Computed values

crystal, symmetry, functional, remark, formation energy [eV/atom]
Hf5ZrN6 (hafnium zirconium nitride), C2/m, PET-OMAD-S (machine-learned potential), -, -1.95
Be3MgS2Se2, R3m, PBE, doubtful: it includes the strain energy of another functional's geometry, -0.87